DFT results

crystal; theory; remark; per-path rate constant for hopping along the foot of the step at 25 °C [s⁻¹]; per-path rate constant for hopping along the foot of the step at 100 °C [s⁻¹]; per-path rate constant for hopping along the foot of the step at 250 °C [s⁻¹]; per-path rate constant for hopping along the foot of the step at 400 °C [s⁻¹]
single Cu adatom at an W-substituted B-type step of Cu(111), with every second edge atom replaced by W; transition-state theory on r²SCAN+rVV10 with PBEsol's prefactor; "this method missed its lab check on barriers; the adatom is partly embedded, or the surface buckles under it; the added element's arrangement is assumed"; 71; 10000; 3e+06; 6.9e+07